transition-state theory on r2SCAN+rVV10 run on amorphous SiO2 film surface with an areal OH density of 4.1/nm², trimethylgallium adsorbed, 1.45 nm² surface unit cell, gas-phase pressure of 10 Pa (remark: not checked against measurements; one patch of a glass that a learned potential made; the slab has a lower form) finished: log₁₀ of the equilibrium fractional surface coverage of the undissociated molecule at 250 °C, reactions excluded = -7.0